DFT results

[HSE06] takedaite (tricalcium diborate), Li_Ca (remark: further charges may be stable): transition level above valence band (0/-1) = 0.79 eV, transition level below conduction band (0/-1) = 5.96 eV
[r2SCAN+rVV10 with HSE06 band edges] NaDySe2 (space group R-3m), Na vacancy, in the growth that favours it most (remark: further charges may be stable): formation energy with Fermi level at valence band top (charge +1) = 1.78 eV, formation energy with Fermi level at valence band top (charge 0) = 1.48 eV, formation energy with Fermi level at valence band top (charge -1) = 1.53 eV